First-principles data

Nb2WCrC2 in P4mm, (110) surface, 8.9 Å film | BLYP | calculated bandgap 0.00 eV
Hf3In4 in P4/mbm | r2SCAN | N(E) within ~0.4 eV of EF 0.619 states/eV per atom